Simulation summary

DFT-PBE gives V₂Mn₂Fe₁₁Ge₅ (vanadium manganese iron germanide) in No. 166 an average volume per atom of 11.6 Å³ per atom. PET-OMAD-S (machine-learned potential) predicts that Ge3Si8C in Cm has an average volume per atom of 19.7 Å³ per atom.